Calculations on thermal ALD of Co on Co(0001) from Co(Me-amd)2, then AlH3(N(CH3)3) (doses: 10 Pa for 2 s then 100 Pa for 10 s, with 5 s purges, Me-amd: N,N'-dimethylacetamidinate) with a mean-field microkinetic model on optB88-vdW//rev-vdW-DF2 (worse than guessing on published processes) (remark: this model missed its lab check; the model has no sink for the precursor's carbon, so any that stays limits growth; saturation is unsure, as dense layers rebuild the surface; the cycles deposit an excess of the co-reactant's metal, off the film's composition, with solid AlN favoured; the co-reactant alone keeps depositing its own metal) yield a net GPC (Co, 400 °C) of 2.4 atoms/nm². With a mean-field microkinetic model on r2SCAN+rVV10//rev-vdW-DF2 (worse than guessing on published processes), we obtain for thermal atomic layer deposition of CoSi₂ from CoCl₂ followed by SiH₂Cl₂ on the mixed Co/Si-terminated CoSi₂(110) surface (doses: 10 Pa for 2 s then 100 Pa for 10 s, with 5 s purges) (remark: this model missed its lab check; growth may be false or begin too cold, as the functionals may put it too far downhill; growth from the precursor alone may be false; some by-products' volatility is assumed; saturation is unsure, as dense layers rebuild the surface; self-limited growth; the amount may depend on the film's assumed reach) a net GPC (Co, 200 °C) of 15 atoms/nm², a net GPC (Si, 200 °C) of 30 atoms/nm², a net GPC (Co, 300 °C) of 30 atoms/nm² and a net GPC (Si, 300 °C) of 59 atoms/nm².